Within PBEsol on HSE06 geometries, a Ti interstitial in gallium nitride (charge +3, spin 1/2, about Cs symmetry, nucleus: Ga with 4 N at 1.83 to 2.21 Å, 1 Ti at 2.46 Å and 3 Ga at 2.63 to 2.72 Å, 2.46 Å from the atom with the most spin) is found to have a ⁶⁹Ga nuclear quadrupole coupling eQV_zz/h of -54.8 MHz and an integrated spin magnetization in the atom's Voronoi volume of 0.048 electrons.